First-principles data

* a-SiO₂ (4.1 OH/nm²), reaction PhPO3H2 → C6H6O3P* + H* (by O-H scission, opening one of the surface's Si-O bonds; PhPO3H2 = phenylphosphonic acid), supercell area of 1.45 nm²: rev-vdW-DF2//r²SCAN+rVV10 (remark: r2SCAN+rVV10 missed its lab check on barriers; one patch of a glass that a learned potential made; the slab has a lower form) activation barrier (from the adsorbed state) 1.25 eV, transition-state energy (relative to the separated reactants) -0.33 eV
* H-covered Si(001)-2×1, strained by +3.0% in its plane, reaction BH3(g) + H* → BH2* + H2(g) (exchange with a surface group; the two bonds swap partners) at a surface Si atom, 2.51 nm² cell: r²SCAN+rVV10 (remark: not checked against measurements; a higher saddle may lie on the way; the saddle covers only a later part of the step) activation barrier (from the adsorbed state) 0.77 eV, transition-state energy (relative to the separated reactants) -0.10 eV, reverse barrier (from the adsorbed products) 0.06 eV, overall barrier (largest rise from any state to a later one, desorption included) 0.77 eV